* Rb2Ra2SO2 (#12): r²SCAN E_form -1.85 eV per atom
* TaRu2In (#225): BEEF-vdW E_form -0.32 eV per atom
* MgMn3STe3 (#38): HSE06 (remark: not the ground state) E_form -0.86 eV per atom
* Co2Al2Si (P-3m1): LDA E_form -0.58 eV per atom
* MgCdZnTe3 (#186): LDA E_form -0.50 eV per atom
* SrCaLa2Au (#123): r²SCAN E_form -0.23 eV per atom
* VMo5 (#65): HSE06 E_form -0.09 eV per atom
* L21 MnRh2Ti: optB86b-vdW (remark: doubtful: it includes the strain energy of another functional's geometry) E_form -0.52 eV per atom
* Hf3MoC4 (#47): GGA-PBEsol E_form -0.74 eV per atom
* MgIn3 (#139): AM05 E_form -0.06 eV per atom
* MnNi5 (#65): MS-B86bl (remark: doubtful: it includes the strain energy of another functional's geometry) E_form -0.12 eV per atom
* CsKSe (#131): HSE06 E_form -1.15 eV per atom
* Rb2AuBr (#160): GGA-PBEsol E_form -0.93 eV per atom
* CdSnS3 (#62): r²SCAN E_form -0.49 eV per atom
* PdHgF6 (#148): r2SCAN+rVV10 E_form -1.56 eV per atom
* Mg2GeSe4 (#121): r²SCAN E_form -0.95 eV per atom
* Pb2SnSSe2 (#164): TM E_form -0.53 eV per atom
* In2Al2P3As (P-4m2): OFR2 E_form -0.46 eV per atom
* Li2SiSSe2 (#36): PBEsol+D3 E_form -0.95 eV per atom
* Er2Ni2Sn (#71): SevenNet-l3i5 (machine-learned potential) (remark: not the ground state) E_form -0.62 eV per atom
* Cd4HgS4Te (I-4m2): GGA-PBEsol E_form -0.48 eV per atom
* TiNb2C2 (R-3m): MACE-MPA-0 (machine-learned potential) E_form -0.69 eV per atom
* Sr2Ca4TeSe2S3 (#5): r2SCAN+D3(BJ) (remark: doubtful: it includes the strain energy of another functional's geometry) E_form -2.36 eV per atom
* BaMgAu2Si2 (P-3m1): GGA-PBEsol E_form -0.54 eV per atom
* HfTa3N4 (#47): PET-OMAD-S (machine-learned potential) E_form -1.30 eV per atom
* MgHgZn2S4 (#156): PET-OMat-S (machine-learned potential) E_form -0.77 eV per atom
* TlGaPBi (Cc): r2SCAN+D3(BJ) E_form 0.01 eV per atom
* Ca4TeSI2 (#10): r2SCAN+D3(BJ)-ATM+SOC E_form -1.78 eV per atom
* YSc2GaO (#123): GGA-PBEsol E_form -1.56 eV per atom
* Al2Ni3As (R-3m): GGA-PBEsol E_form -0.37 eV per atom
* KLiMg3O4 (#8): HSE06 E_form -2.31 eV per atom
* VPd3Au2 (#65): HSE06 (remark: not the ground state; doubtful) E_form -0.38 eV per atom